DFT results

wurtzite beryllium oxide, F-Li pair (F_O–Li_Be), charge 0
functional: r2SCAN
Bader charge of Be (mean over 3 atoms 2.2 Å from the defect's centre): 1.73 e
Bader charge of O (one atom 2.2 Å from the defect's centre): -1.69 e
Bader charge of O (mean over 2 atoms 2.3 Å from the defect's centre): -1.69 e
Bader charge of Be (mean over 2 atoms 2.8 Å from the defect's centre): 1.72 e
Bader charge of O (mean over 2 atoms 3.2 Å from the defect's centre): -1.72 e
Bader charge of O (mean over 2 atoms 3.4 Å from the defect's centre): -1.72 e

palladium silicide (Pd2Si) (space group P-62m, #189), vacancy-mediated Be diffusion, on Pd's site, paired with a vacancy of Pd
functional: r2SCAN
Bader charge of Be (in the lowest state): 1.53 e
magnetic moment of Be (in the lowest state): 0 μB
relaxation volume (in the lowest state): -9.2 Å³
shortest Be-Si distance (in the lowest state): 2.46 Å
shortest Be-Pd distance (in the lowest state): 2.54 Å